Computed values

1. HfTiGe2O8 (Pmmm), N at the O position (NO) (next to 2 Ge and 1 Ti), 1 out of 32: r2SCAN+D3(BJ) M_tot per cell 1 μB, highest spin moment of any atom 0.745 μB
2. RbLi2F3 (I4/mmm), neutral F vacancy (VF) (4-fold site), periodic cell with 30 atoms: BLYP M_tot per cell 1 μB, highest spin moment of any atom 0.130 μB
3. Sn7ZnO8 (Amm2), Cu at the Sn position (CuSn) (site 2 of 5), 1 out of 14: r2SCAN+D3(BJ) M_tot per cell 1 μB, highest spin moment of any atom 0.642 μB
4. Cs3NbO8 (I-42m), neutral Cs vacancy (8-fold site), 24-atom cell: GAM M_tot per cell 1 μB, highest spin moment of any atom 0.101 μB
5. monoclinic Sr2CoWO6, vanadium at the W position, 1 out of 4: r2SCAN+rVV10 M_tot per cell 13 μB, highest spin moment of any atom 2.850 μB
6. hexagonal perovskite Ba5Ta4O15, Sc at the Ta position (ScTa) (3-fold site), 1 out of 4: SCAN M_tot per cell 2 μB, highest spin moment of any atom 0.560 μB
7. Cu2HgSnS2Se2 (Fmm2), Cl at the Se position (ClSe), 12.5% Cl-doped: DFT-r2SCAN M_tot per cell 1 μB, highest spin moment of any atom 0.164 μB
8. Li2O (Fm-3m), Cd substituting for Li, 1 in 32: DFT-r2SCAN M_tot per cell 1 μB, highest spin moment of any atom 0.127 μB
9. W2STe3 (P-3m1), Nb at the W position (NbW) (next to 6 Te), 8.33% Nb-doped: rVV10 (remark: doubtful) M_tot per cell 0.194 μB, highest spin moment of any atom 0.040 μB
10. CdZn7O8 (P3m1), neutral Zn vacancy (site 3 of 7), 48-atom cell: DFT-PBEsol (remark: doubtful: the moment doesn't fit the electron count, so bands are partly filled on this k-mesh) M_tot per cell 1.357 μB, highest spin moment of any atom 0.284 μB
11. Hf2ZrFe4Ge4 (C2/m), neutral Zr-on-Hf antisite defect (ZrHf), periodic cell with 33 atoms: DFT-r2SCAN M_tot per cell 25.98 μB, highest spin moment of any atom 2.629 μB
12. tetradymite (Bi2Te2S) (R-3m), Er substituting for Bi, 1 in 14: rVV10 M_tot per cell 2.926 μB, highest spin moment of any atom 2.715 μB
13. Na2ZrTeO6 (R-3), vanadium at the Zr position, 1 out of 4: MGGAC M_tot per cell 1.001 μB, highest spin moment of any atom 1.070 μB
14. Mg2SeTe (R3m), Bi at the Se position (BiSe), 1 out of 16: DFT-PBEsol M_tot per cell 1 μB, highest spin moment of any atom 0.295 μB
15. CdZnO2 (R3m), N at the O position (NO) (next to 3 Cd and 1 Zn), 1 out of 16: DFT-PBEsol M_tot per cell 1.031 μB, highest spin moment of any atom 0.489 μB
16. Ac2MnO2Se2 (P-1), neutral Se vacancy, 28-atom cell: HLE17 M_tot per cell 0.003 μB, highest spin moment of any atom 4.541 μB